CmCl3 (space group P63/m, hexagonal) / r2SCANh / magnetic moment 1.8 Bohr magnetons per atom
ScHf2In3 (space group Cmmm, orthorhombic) / PET-MAD-S 1.6 (machine-learned potential) / lowest optical phonon frequency at Γ (imaginary shown as negative) 95.59 cm^-1
LiAg3 (space group Pm-3m) / vdW-DF-cx (remark: doubtful) / N(E) within ~0.2 eV of EF 0.273 states/eV per atom
4H-tin disulfide, at 8 GPa / r2SCAN+D3(BJ) / 50th-percentile optical transition energy 5.694 eV
La2PbHfO6 (space group R3, rhombohedral), on the lattice of La2PbTiO6 / HSE06 / strong-absorption onset (α = 10 μm⁻¹) 4.497 eV / spectral reflectance at 589 nm 12.63 % / n at 589 nm 2.103 / 589 nm extinction coefficient 0.000 / n at 193 nm 2.585 / 193 nm extinction coefficient 0.693
Hg4SSe2Te (space group R3m, rhombohedral), +1.5% biaxial strain in the (10-10) plane / N12 / volume 30 Å3/atom
PtSe2 (space group P63/mmc) / RPA@r2SCAN / enthalpy of formation 0.1 eV/atom
NiCo3 (space group P4/nmm) / PBEsol / enthalpy of formation 0.0 eV/atom